First-principles data

Ga2IrO5 (space group P2/m, monoclinic) was studied in r2SCAN, where its magnetic moment equals 0.0 Bohr magnetons per atom.
Within r2SCAN, Ti9N (space group C2/m, monoclinic) is found to have a magnetic moment of 0.0 Bohr magnetons per atom.